Simulation summary

Crystal	Symmetry	Case	Functional	Surface energy [J/m²]
triclinic (NH4)3NaSn4F12	P1	(0 1 0) face	DFT-r2SCAN	0.22
orthorhombic nickel monosilicide	Pmmn	(1 1 0) face, spin-restricted	DFT-r2SCAN	0.97
monoclinic Nb3Ag intermetallic	C2/m	(0 0 1) face	DFT-r2SCAN	0.89
Sr9Lu3ScGa2O18	P-3c1	(11-20) surface	DFT-r2SCAN	0.98